Calculated properties

Q: What does B2GP-PLYP-D3(BJ)//ωB97X-D3(BJ) give for the gas-phase dissociative electron attachment e⁻ + InCl(NMe3) → In(NMe3)⁻ + Cl (remark: not checked against measurements)?
A: The minimum energy thermochemically required for the reaction at 0 K is 4.61 eV.

Q: What does ωB97M-V//ωB97X-D3(BJ) give for the gas-phase dissociative ionization e⁻ + ZnCl(acac) → ZnCl⁺ + acac + 2 e⁻ (acac: acetylacetonato) (remark: not checked against measurements)?
A: The minimum energy thermochemically required for the reaction at 0 K is 13.01 eV.

Task: estimate the B2GP-PLYP-D3(BJ)//ωB97X-D3(BJ) result for the gas-phase DI channel e⁻ + SiCl(NH2) → 2e⁻ + Si(NH2)⁺ + Cl (remark: not checked against measurements).
Answer: minimum energy thermochemically required for the reaction at 0 K 11.24 eV

Q: What does PBE0-D3(BJ)//ωB97X-D3(BJ) give for the gas-phase dissociative electron attachment e⁻ + TiPhCl3 → TiCl3 + Ph⁻ (remark: not checked against measurements)?
A: The minimum energy thermochemically required for the reaction at 0 K is 1.66 eV.

Q: What does r2SCAN-D4//ωB97X-D3(BJ) give for the gas-phase ion-pair formation e⁻ + Rh(OMe)2 → Rh(OMe)⁺ (rearranged) + OCH3⁻ + e⁻ (remark: not checked against measurements)?
A: The minimum energy thermochemically required for the reaction at 0 K is 8.99 eV.

Task: estimate the PBE0-D3(BJ)//ωB97X-D3(BJ) result for the gas-phase dissociative electron attachment e⁻ + Mg(NMe2) → Mg + NMe2⁻ (remark: not checked against measurements).
Answer: minimum energy thermochemically required for the reaction at 0 K 0.84 eV

Q: What does CCSD(T)//ωB97X-D3(BJ) give for ion-pair production in the gas phase (e + ReOF → ReO⁺ + F⁻ + e) (remark: not checked against measurements; some of this molecule's thresholds have a large triples correction; a ground state's spin is unsure)?
A: The minimum energy thermochemically required for the reaction at 0 K is 10.93 eV.

Task: estimate the ωB97M-V//ωB97X-D3(BJ) result for the dissociative attachment process e + MoF3 → F⁻ + MoF2 in the gas phase (remark: not checked against measurements).
Answer: minimum energy thermochemically required for the reaction at 0 K 2.11 eV

Task: estimate the B2GP-PLYP-D3(BJ)//ωB97X-D3(BJ) result for the gas-phase ion-pair formation e⁻ + IrCp(CO)(CNMe) → IrCp(CO)⁺ + CNMe⁻ (as loosely held pieces) + e⁻ (CNMe: methyl isocyanide) (remark: not checked against measurements).
Answer: minimum energy thermochemically required for the reaction at 0 K 10.36 eV

Task: estimate the B2GP-PLYP-D3(BJ)//ωB97X-D3(BJ) result for the gas-phase ion-pair formation e⁻ + S(OH) → S⁺ + OH⁻ + e⁻ (remark: not checked against measurements).
Answer: minimum energy thermochemically required for the reaction at 0 K 11.71 eV

Task: estimate the PBE0-D3(BJ)//ωB97X-D3(BJ) result for the dissociative attachment process e + HfF4(C2H4) → F⁻ + HfF3(C2H4) in the gas phase (remark: not checked against measurements).
Answer: minimum energy thermochemically required for the reaction at 0 K 2.59 eV

Task: estimate the PBE0-D3(BJ)//ωB97X-D3(BJ) result for the gas-phase ion-pair formation e⁻ + MoCl5(SMe) → MoCl5⁻ + SMe⁺ + e⁻ (remark: not checked against measurements).
Answer: minimum energy thermochemically required for the reaction at 0 K 5.87 eV

Q: What does PBE0-D3(BJ)//ωB97X-D3(BJ) give for the dissociative attachment process e + MoO2Cl → Cl⁻ + MoO2 in the gas phase (remark: not checked against measurements)?
A: The minimum energy thermochemically required for the reaction at 0 K is 1.00 eV.

Q: What does r2SCAN-D4//ωB97X-D3(BJ) give for the gas-phase dissociative ionization e⁻ + Hdmap → (CH3)2NCH2CHCH3⁺ (rearranged) + OH + 2 e⁻ (parent molecule: 1-dimethylamino-2-propanol)?
A: The minimum energy thermochemically required for the reaction at 0 K is 8.77 eV.

Task: estimate the CCSD(T)//ωB97X-D3(BJ) result for the dissociative attachment of a free electron to CoCl2(PH3) (gas phase, products CoCl(PH3)⁻ and Cl) (remark: not checked against measurements; spin-contaminated).
Answer: minimum energy thermochemically required for the reaction at 0 K 2.52 eV

Task: estimate the CCSD(T)//ωB97X-D3(BJ) result for the gas-phase DI channel e⁻ + InF(NH2) → 2e⁻ + In(NH2)⁺ + F (remark: not checked against measurements).
Answer: minimum energy thermochemically required for the reaction at 0 K 11.02 eV

Task: estimate the B2GP-PLYP-D3(BJ)//ωB97X-D3(BJ) result for the gas-phase dissociative ionization e⁻ + Mo(CF3)Cl5 → MoCl5 + CF3⁺ + 2 e⁻ (remark: not checked against measurements).
Answer: minimum energy thermochemically required for the reaction at 0 K 9.67 eV

Task: estimate the r2SCAN-D4//ωB97X-D3(BJ) result for ion-pair production in the gas phase (e + ZnBrI → ZnBr⁺ + I⁻ + e) (remark: not checked against measurements).
Answer: minimum energy thermochemically required for the reaction at 0 K 9.09 eV

Task: estimate the ωB97M-V//ωB97X-D3(BJ) result for the gas-phase dissociative electron attachment e⁻ + ZnMe(SiMe3) → Zn(SiMe3) + CH3⁻ (remark: not checked against measurements).
Answer: minimum energy thermochemically required for the reaction at 0 K 2.96 eV

Task: estimate the B2GP-PLYP-D3(BJ)//ωB97X-D3(BJ) result for dissociative electron ionisation of an isolated CH2CHO molecule into HCO⁺, neutral CH2 and 2 outgoing electrons (parent molecule: vinoxy radical) (remark: not checked against measurements).
Answer: minimum energy thermochemically required for the reaction at 0 K 12.31 eV

Task: estimate the B2GP-PLYP-D3(BJ)//ωB97X-D3(BJ) result for the gas-phase dissociative electron attachment e⁻ + GaCl2(NMe2) → GaCl(NMe2) + Cl⁻ (remark: not checked against measurements).
Answer: minimum energy thermochemically required for the reaction at 0 K 0.83 eV

Task: estimate the r2SCAN-D4//ωB97X-D3(BJ) result for the TeF2 + O⁺ + 2e⁻ channel in the electron ionization of gas-phase TeOF2 (remark: not checked against measurements).
Answer: minimum energy thermochemically required for the reaction at 0 K 18.28 eV

Task: estimate the ωB97M-V//ωB97X-D3(BJ) result for the gas-phase dissociative electron attachment e⁻ + MoOCl(OiPr) → MoO(OiPr) + Cl⁻ (remark: not checked against measurements).
Answer: minimum energy thermochemically required for the reaction at 0 K 0.79 eV

Q: What does CCSD(T)//ωB97X-D3(BJ) give for the gas-phase dissociative ionization e⁻ + GaMe(AsH3) → Ga(AsH3)⁺ + CH3 + 2 e⁻ (remark: not checked against measurements)?
A: The minimum energy thermochemically required for the reaction at 0 K is 8.02 eV.

Q: What does PBE0-D3(BJ)//ωB97X-D3(BJ) give for the gas-phase dissociative ionization e⁻ + AlH2(NEtMe) → AlH(NEtMe)⁺ + H + 2 e⁻ (remark: not checked against measurements)?
A: The minimum energy thermochemically required for the reaction at 0 K is 9.70 eV.

Q: What does CCSD(T)//ωB97X-D3(BJ) give for the dissociative attachment process e + SeHCl → H⁻ + SeCl in the gas phase (remark: not checked against measurements)?
A: The minimum energy thermochemically required for the reaction at 0 K is 2.29 eV.

Q: What does B2GP-PLYP-D3(BJ)//ωB97X-D3(BJ) give for the gas-phase ion-pair formation e⁻ + GeCl3(dmp) → GeCl2(dmp)⁺ + Cl⁻ + e⁻ (dmp: 3-dimethylaminopropyl) (remark: not checked against measurements)?
A: The minimum energy thermochemically required for the reaction at 0 K is 5.47 eV.

Q: What does PBE0-D3(BJ)//ωB97X-D3(BJ) give for the gas-phase dissociative ionization e⁻ + GeHMeCl → GeHCl + CH3⁺ + 2 e⁻ (remark: not checked against measurements)?
A: The minimum energy thermochemically required for the reaction at 0 K is 11.82 eV.

Q: What does r2SCAN-D4//ωB97X-D3(BJ) give for the gas-phase dissociative ionization e⁻ + GeH2(NCMe) → GeH(NCMe)⁺ + H + 2 e⁻ (NCMe: acetonitrile) (remark: not checked against measurements)?
A: The minimum energy thermochemically required for the reaction at 0 K is 9.11 eV.

Task: estimate the B2GP-PLYP-D3(BJ)//ωB97X-D3(BJ) result for the gas-phase dissociative ionization e⁻ + AlCl(NHMe) → AlCl⁺ + NHMe + 2 e⁻ (remark: not checked against measurements).
Answer: minimum energy thermochemically required for the reaction at 0 K 11.34 eV

Q: What does CCSD(T)//ωB97X-D3(BJ) give for the gas-phase DI channel e⁻ + CoOF → 2e⁻ + CoO⁺ + F (remark: not checked against measurements; some of this molecule's thresholds have a large triples correction)?
A: The minimum energy thermochemically required for the reaction at 0 K is 13.75 eV.

Q: What does r2SCAN-D4//ωB97X-D3(BJ) give for the gas-phase ion-pair formation e⁻ + Zn(OtBu)2 → Zn(OtBu)⁻ + OtBu⁺ (rearranged) + e⁻ (remark: not checked against measurements)?
A: The minimum energy thermochemically required for the reaction at 0 K is 7.86 eV.